Computed values

DFT-HSE06 gives W on Hf's site next to a vacancy of Hf in HfZrO4 (Pc) (polar orthorhombic phase, Hf and Zr in alternate (001) planes, charge -1, spin 1/2, about C1 symmetry, nucleus: Zr with 7 O at 2.03 to 2.30 Å, 4.17 Å from the atom with the most spin) (remark: this charge is never the stable one; the isotropic part lacks core polarization) an axial ⁹¹Zr hyperfine coupling b (A∥ = a + 2b) of -2.79 MHz.